DFT results

V_N + 2F defect close to the interface of Si₃N₄ on the polar faces of Al₀.₂₅Ga₀.₇₅N, a-Si₃N₄, 1.2 Å from interface 1 on metal-polar Al₀.₂₅Ga₀.₇₅N(0001) | DFT-HSE06 (remark: one site in one model; not checked against measurements) | binding energy (positive if bound) relative to 2 separate atoms of interstitial F 4.7 Å into the amorphous Si3N4 (Fermi level at the VBM of Al0.25Ga0.75N) 5.85 eV | binding energy (positive if bound) relative to 2 separate atoms of interstitial F 4.7 Å into the amorphous Si3N4 (Fermi level at mid-gap of Al0.25Ga0.75N) 4.20 eV | binding energy (positive if bound) relative to 2 separate atoms of interstitial F 4.7 Å into the amorphous Si3N4 (Fermi level at the CBM of Al0.25Ga0.75N) -0.88 eV